Calculated properties

- fluorinated (001)-oriented m-HfO<sub>2</sub> slab with 7.6 bridge-bonded F atoms per nm², Br atom (bonded to Hf of the surface) of reacted HBr (split into Br (on Hf) and H (on O)), coverage 0.95 per nm²: r²SCAN ΔSCF on r²SCAN+rVV10 geometries (remark: its lab check passed, but had no case like this; one of several forms of this termination; the surface is metastable, as it has a lower form; other products may be lower) core-level Br 3d5/2 binding energy (from the vacuum level of the adsorbate-free surface, calibrated to one measured line) 73.90 eV
- Ir(111)-(2×2) with 0.25 ML of O in fcc sites, Br atom (in Br2Si; bonded to Si) of reacted SiBr4 (split into Br2Si (on Ir and O) and 2 × Br (on Ir)), coverage 0.98 per nm²: PBEsol ΔSCF on r²SCAN+rVV10 geometries (remark: its lab check passed, but had no case like this; other products may be lower) core-level Br 3d5/2 binding energy (from the Fermi level, calibrated to one measured line) 68.94 eV